## single Co adatom on the Ru_0.75Mg_0.25 top layer of Ru(0001)
DFT (PBEsol) results
remark: the added element's arrangement is assumed
distance to the nearest Ru atom (at its lowest site): 2.31 Å
height above the clean surface's outermost atom (at its lowest site): 0.95 Å
Bader charge (at its lowest site): -0.13 e
magnitude of its Hirshfeld spin moment (at its lowest site): 1.52 μB

## 4H-SiC, phosphorus replacing silicon adjacent to oxygen replacing carbon, 4H polytype, charge +2, Cs symmetry, local vibrational mode: the only one, mostly of atoms other than the defect's P and O, in a phonon gap
RPBE at r2SCAN's lattice results
remark: its lab check passed, but had no case like this
harmonic wavenumber: 715 cm-1

## clean GaP(110) surface, etch step *GaBr2 + Br2(g) → *GaBr2-Br + Br (on 1 P), where Br is shared with Ga (Br2 splitting its Br-Br bond; once the site has reacted with 2 Br2), 1.25 nm² cell
r2SCAN+rVV10 results
remark: the molecule first splits at other atoms; the saddle covers only a later part of the step; charges from the smooth valence density
total Bader charge of the atoms that came from the gas (at the transition state): -0.86 e

## Sc(MeCp)3 adsorbed on Al/Sc-terminated Al3Sc(111) precovered with 2.0 (MeCp) per nm², 2.03 nm² cell
rev-vdW-DF2 results
remark: the surface itself rearranges
shortest bond from adsorbate C to surface Sc: 2.48 Å
longest Sc-C bond length within the adsorbate: 2.60 Å
longest C-C bond length within the adsorbate: 1.50 Å

## a-In-Ga-O (cation ratio In:Ga = 2:1), In atom (bonded to 6 O; 2.77 Å from the defect) at an O vacancy (charge +2; the missing O was bonded to 2 In and 1 Ga; nearest metals Ga at 2.6 Å, In at 2.6 Å, In at 2.8 Å, In at 3.2 Å and In at 3.4 Å)
r2SCAN meta-GGA results
remark: not checked against measurements; a learned potential made the glass; includes a lasting rearrangement of the glass; without the cell's charged background, about 0.2 eV higher per unit of positive charge; with the core hole its sign may differ
initial-state In 1s binding-energy shift (relative to its element's mean in the defect-free film): 0.50 eV
initial-state In 1s binding-energy shift (relative to the same atom without the defect): 0.39 eV

## gas-phase ligand exchange MoO2(acac)2 + Zn(C2H5)2 → MoO2(C2H5)(acac) + Zn(C2H5)(acac), acac: acetylacetonate
ωB97X-D3(BJ) results
Mo-O distance (reacting bond in the first reactant): 2.00 Å
Mo-O Mayer bond order (reacting bond in the first reactant): 0.95
Hirshfeld charge on the Mo in the first reactant: 0.93 e
Zn-C distance (reacting bond in the second reactant): 1.96 Å
Zn-C Mayer bond order (reacting bond in the second reactant): 0.97
Hirshfeld charge on the Zn in the second reactant: 0.48 e

## gas-phase insertion NbH3Cp2 + SiCl2 → NbH2(SiHCl2)Cp2
transition-state theory with Eckart tunneling on r2SCAN-D4//ωB97X-D3(BJ) results
remark: the same calculation in ωB97M-V missed its lab check on rates; overstated, as the saddle lies below the reactants; may be far slower at low pressure
log10 of the rate constant in cm³ molecule⁻¹ s⁻¹ (100 °C, high-pressure limit): -9.6
log10 of the rate constant in cm³ molecule⁻¹ s⁻¹ (200 °C, high-pressure limit): -9.8
log10 of the rate constant in cm³ molecule⁻¹ s⁻¹ (300 °C, high-pressure limit): -10.5
log10 of the rate constant in cm³ molecule⁻¹ s⁻¹ (400 °C, high-pressure limit): -11.1

## interstitial-type O defect near the boundary of non-crystalline HfO2 on non-crystalline InGaZnO4, 1.1 Å into the amorphous InGaZnO4 from interface 1, bonded to 1 Hf + 1 O + 1 Zn at charge +2, bonded to 2 In + 1 Zn at charge -2
HSE06 hybrid DFT results
remark: one site in one model; shallow levels aren't counted; includes a wider rearrangement of the stack; the defect moves or rebonds away from this site
stable charge with the Fermi level at the VBM of amorphous InGaZnO4: 2 e
stable charge with the Fermi level at the CBM of amorphous InGaZnO4: -2 e